crystal & symmetry & method & calculated direct band gap [eV] \\
\hline
yttrium oxyhydroxide & P2$_{1}$/m, No. 11 & HSE & 5.87 \\